Computed values

Calculations on an In atom (bonded to 5 O at 2.09 to 2.41 Å) in InGaZnO₄ (amorphous) (no defects, quench #6) with LAK on r2SCAN geometries (remark: such values missed their lab check, which had only other elements; a learned potential made the glass) yield a quadrupole coupling C_Q of ¹¹⁵In of -238 MHz.